Calculated properties

Within DFT (LDA), TiLi2K2Se4 in C222 is found to have a hole mass (harmonic mean over directions) of 0.709 m_e.

ordered LiVSe0.5S2.5 in P1 was studied in DFT-r2SCAN (remark: doubtful), where its hole mass (harmonic mean over directions) equals 1.627 m_e.

Within DFT-PBEsol, NbK2SbO6 in Fm-3m (remark: doubtful) is found to have a hole mass (harmonic mean over directions) of 1.333 m_e.

ordered Cd0.2Zn0.8Se0.4Te0.6 in R3m was studied in r2SCAN+D3(BJ), where its hole mass (harmonic mean over directions) equals 0.245 m_e.

Within N12, Mg2BaAs2O8 in R-3 is found to have a hole mass (harmonic mean over directions) of 2.071 m_e.

Within rMGGAC, Sr2SeS2 in C2/m is found to have a hole mass (harmonic mean over directions) of 0.750 m_e.

Within HLE17, Sn3S5Se in P31m is found to have a hole mass (harmonic mean over directions) of 1.588 m_e.

WPbSrO6 in P312 was studied in DFT-PBEsol, where its hole mass (harmonic mean over directions) equals 4.500 m_e, its shear modulus (Hill average) equals 31.05 GPa, its Young's modulus (Hill average) equals 82.81 GPa, its elastic constant C11 equals 178.3 GPa and its elastic constant C12 equals 109.9 GPa.